Computed values

TM run on trigonal SnLaSbO₆ in P3̄1m finished: m_h* (harmonic average over directions) = 2.394 m₀, relative energy E_rel (reference: P312 ordering) = 38.65 meV atom⁻¹